Within DFT-r2SCAN, orthorhombic tantalum niobium oxide (TaNbO$_{5}$) (space group Pnma) is found to have a dω_max/dP of 9.2 cm-1/GPa, a Grüneisen parameter of the highest-frequency mode of 0.99, a lowest Grüneisen parameter among modes from 50 cm-1 upward of -26.0 and a B of 110 GPa.
orthorhombic ordered ScTe$_{0.2}$Se$_{0.8}$ (space group Immm) was studied in DFT-r2SCAN, where its dω_max/dP equals 6.6 cm-1/GPa, its Grüneisen parameter of the highest-frequency mode equals 1.90, its lowest Grüneisen parameter among modes from 50 cm-1 upward equals -0.3 and its B equals 82 GPa.
Within DFT-r2SCAN, orthorhombic K$_{2}$Zn$_{2}$Be$_{2}$Si$_{3}$O$_{11}$ (space group Imma) (for T = 600 K) is found to have a wavenumber below which vibrational modes carry 50% of the heat current of 54 cm^-1 and a wavenumber below which vibrational modes carry 90% of the heat current of 394 cm^-1.
monoclinic rubidium telluride (Rb$_{2}$Te$_{5}$) (space group C2/m) was studied in r2SCAN+rVV10 and r2SCAN, where its α$_{e}$ equals 0.793, its E$_{b}$ (electron polaron) equals 11 meV, its electron effective mass including polaronic renormalisation equals 0.24 m₀, its Fröhlich α (holes) equals 0.698, its polaron binding energy for holes equals 9.6 meV and its hole effective mass including the polaron correction equals 0.39 m₀.